* InScGe2O7 (C2): PBEsol effective mass of electrons 0.37 mₑ
* YF3 (P63/mmc): SCAN effective mass of electrons 2.40 mₑ